{"compound": "Nd₃Tl", "space_group": "Pm3̄m", "method": "PBE", "magnetic moment per atom [μ_B/atom]": 2.93}